DFT results

Crystal	Case	Theory	Breaking C–C bond length in the transition state [Å]	Absolute value of the transition-state imaginary frequency, frozen slab [cm-1]	net Bader charge of the adsorbate at the transition state [e]	ZPVE correction to the forward barrier height [eV]
the reaction CHC* → CH* + C* on Ru(0001) precovered with 3.9 CN per nm²	1.02 nm² cell	rev-vdW-DF2	2.38	153	-0.82	-0.05